crystal; symmetry; theory; formation energy [eV per atom]
Cu4TiTe4; I-42m; DFT-r2SCAN; -0.4